tetragonal TiTaNb₂C₄ [No. 119] by PET-OMAD-S (machine-learned potential) => bulk modulus 274 GPa
InScAl2N4 [R-3m] by DFT (PBEsol) => bulk modulus 224 GPa
ZnCdSe2 [P-4m2] by PET-OMAD-S (machine-learned potential) => bulk modulus 56 GPa
CaBr2 [Fm-3m] by DFT (PBEsol) => bulk modulus 36 GPa